DFT results

At the HSE06 hybrid DFT level, WZrSTe3 (P3m1) (remark: doubtful: it includes the strain energy of another functional's geometry) shows a heat of formation of -0.5 eV atom⁻¹.